Calculated properties

* Chevrel-phase Mo3Te4, cell and coordinates from the r²SCAN meta-GGA: HSE06 (remark: its Fermi surface is small, so slight doping could change this greatly; this method found a gap on its coarse mesh, which may be false) (ρ₀λ)_a, constant mean free path 136 ×10⁻¹⁶ Ω m², c-axis ρ₀λ figure of merit in the constant-mean-free-path approximation 261 ×10⁻¹⁶ Ω m², ρλ (constant λ, from direction-averaged σ) 162 ×10⁻¹⁶ Ω m²
* pair of neutral N and Rb atoms in vacuum, unrestricted formalism, lowest electronic state obtained: scalar-relativistic r²SCAN total spin squared ⟨S²⟩ at an interatomic distance of 1 Å 0.00, total spin squared ⟨S²⟩ at an interatomic distance of 1.1 Å 0.00, total spin squared ⟨S²⟩ at an interatomic distance of 1.2 Å 0.00, total spin squared ⟨S²⟩ at an interatomic distance of 1.3 Å 0.00, total spin squared ⟨S²⟩ at an interatomic distance of 1.4 Å 0.00, total spin squared ⟨S²⟩ at an interatomic distance of 1.5 Å 0.00
* host O atom near the interface of a-Al2O3 on a-In3GaZn2O8, 2.0 Å into the amorphous Al2O3 from interface 1, total charge +1, reaction: O-H → H on another O, sought towards the channel's middle: HSE06 + transition-state theory with a kT/h prefactor (remark: one path at one site in one model; not checked against measurements) log10 of the ZPE-corrected forward rate constant in s⁻¹ at 125 °C -8.7, log10 of the ZPE-corrected forward rate constant in s⁻¹ at 400 °C 0.4, log10(k_rev/s⁻¹) with zero-point energy correction at 125 °C 1.2, log10(k_rev/s⁻¹) with zero-point energy correction at 400 °C 6.2
* a-SiO2 with OH coverage of 4.1 nm⁻², F atom (in a molecule with no bond to the surface; bonded to C; F-C 1.31 Å; one of 4 alike) of intact adsorbed hexafluorobutadiene, adsorbate coverage of 0.69 per nm²: HSE06 ΔSCF on r²SCAN+rVV10 geometries (remark: its lab check passed, but had no case like this; one small patch, and a learned potential made the glass; the surface is metastable, as it has a lower form) fluorine 1s ionisation energy referred to the adsorbate-free surface's vacuum level after calibration against a single measured line 694.02 eV
* aq. HO2⁻ oxidation of Si(OH)3-SiH3 (Si-Si bond, Si cluster model), 1 M etchant, +4 explicit H2O, multi-step oxidation: B3LYP-D4/C-PCM (remark: this method missed its lab check) Gibbs energy change at 25 °C on going from the structure at the foot of the ωB97M-V barrier to the one at its top 50.3 kJ/mol
* gas-phase reaction HfCp2Cl2 + HOSiH2OSiH2OH → Hf(OSiH2OSiH2OH)Cp2Cl + HCl, second reactant: a molecular model of a pair of neighbouring silanols; surface modeled: silica: PBE0-D3(BJ)//ωB97X-D3(BJ) (remark: not checked against measurements) ΔH of reaction at 298 K -9.9 kJ/mol
* glassy TiO2, one He atom, saddle point at a single cell's diffusion bottleneck, in an Ti5O5 ring, centered 1.73 Å from the closest atom of the guest-free glass, closest contact d(He–O) = 2.04 Å: r²SCAN+rVV10 (remark: a learned potential made the glass) net charge on the He atom by Bader partitioning -0.04 e, maximum host-atom displacement 0.31 angstrom, ΔE_strain of the amorphous host 0.34 eV
* gas-phase reaction IrCp(CO)(PMe3) → IrCp(CO) + PMe3: a collision-limit estimate on PBE0-D3(BJ) (remark: not checked against measurements; a ground state's spin is unsure) log₁₀ of the upper-bound high-pressure-limit rate coefficient in s⁻¹ at 200 °C -14.3, log₁₀ of the upper-bound high-pressure-limit rate coefficient in s⁻¹ at 300 °C -8.4, log₁₀ of the upper-bound high-pressure-limit rate coefficient in s⁻¹ at 400 °C -4.3
* gas-phase ion-pair formation e⁻ + RuCpH → RuH⁺ + Cp⁻ + e⁻: CCSD(T)//ωB97X-D3(BJ) (remark: not checked against measurements; some of this molecule's thresholds have a large triples correction; a ground state's spin is unsure) thermodynamic energy threshold E_thr at 0 K 10.42 eV
* 1L-MoS2 after adsorption of 11.5 H/nm², 1.40 nm² surface cell: r²SCAN+rVV10 (remark: a rebuilt layer, which a real surface needn't reach) mean QTAIM (Bader) atomic charge in the starting surface, surface Mo subsequently bonded to 2 added H 1.33 e, final-state mean Bader charge of surface molybdenum bonded to 2 added H 1.34 e, dbb(Mo–S), mean over intact back bonds, before modification, surface Mo bonded to 2 added H 2.403 angstrom, mean Mo–S back-bond length after modification, intact back bonds of surface Mo bonded to 2 added H 2.394 angstrom
* non-crystalline Al2O3 layer over a non-crystalline SiO2 underlayer, O vacancy (charge +1; spin moment 1 μB; 5.9 Å into the amorphous SiO2 from the interface; nearest its centre are Si at 1.9 Å, O at 2.3 Å and Si at 2.5 Å) in a stack: PBEsol on HSE06 geometries (remark: atoms' shifts narrowly missed their lab check; one small model of the interface) Si 2p ΔBE due to the defect (initial state, single atom, r = 1.9 Å from the defect centre) 0.23 eV, O 1s ΔBE due to the defect (initial state, single atom, r = 2.3 Å from the defect centre) 0.97 eV, Si 2p ΔBE due to the defect (initial state, single atom, r = 2.5 Å from the defect centre) 2.26 eV, O 1s ΔBE due to the defect (initial state, single atom, r = 2.6 Å from the defect centre) 0.78 eV, O 1s ΔBE due to the defect (initial state, single atom, r = 2.8 Å from the defect centre) 2.44 eV, O 1s ΔBE due to the defect (initial state, single atom, r = 2.9 Å from the defect centre) 2.27 eV
* bare W(110), reaction [C2H3O2]* + Mo(MeCp)(CO)2(NO) → [C2H3O2]Mo(MeCp)(CO)(NO)* + CO (Mo(MeCp)(CO)2(NO) = dicarbonyl(methylcyclopentadienyl)(nitrosyl)molybdenum) at a full inhibitor layer of acetic acid (bound by AcOH → C2H3O2* + ½ H2; 7.4 per nm²), less one molecule per cell,, 1.48 nm² cell: r²SCAN+rVV10 (remark: not checked against measurements) adsorbed-product state energy with respect to the isolated reactants 1.34 eV, reaction energy including product desorption, relative to the separated reactants 1.46 eV
* graphite(0001), one impact of a neutral 5 eV Ar atom, incident at 45° from the normal, on a line that passes 2.00 Å from C at the top and 1.01 Å from C at the top, slab at 0 K, at the moment of the greatest force on the projectile: r²SCAN (remark: not checked against measurements; one trajectory, not a mean) relative potential energy (reference: substrate at rest, projectile far from the surface) 1.92 eV
* amorphous sp² network of BN, one HF molecule, most favorable site in one cell, center to nearest glass atom 2.47 Å before insertion, shortest contact after insertion 1.52 Å for H–N: rev-vdW-DF2 on r²SCAN+rVV10 geometries (remark: not checked against measurements; the glass is a bond-switching model; for the intact gas, which may also react with the glass) ΔE_sol (free gas → dissolved state, negative if exothermic) -0.56 eV
* thermal ALD of Mo on Mo(110) from Mo(C6H6)(CO)3, then NH3, then H2, doses: 10 Pa for 2 s then 100 Pa for 10 s then 100 Pa for 10 s, with 5 s purges: a mean-field microkinetic model on rev-vdW-DF2 (worse than guessing on published processes) (remark: this model missed its lab check; the model has no sink for the precursor's carbon, so any that stays limits growth; self-limited growth, with solid MoC favoured; the precursor alone deposits more if its residues can form a compound) net GPC (Mo, 400 °C) 6.0 atoms/nm²
* bare RuAl(110), surface Ru atom (bonded to 8 Al and 6 Ru; 2.1 Å below the surface's top heavy atom; one of 8 alike): PBEsol ΔSCF on r²SCAN+rVV10 geometries (remark: its lab check passed, but had no case like this; its calibration, in a metal, may not carry over) Ru 3d5/2 core-level binding energy relative to EF (calibrated against one experimental peak) 278.82 eV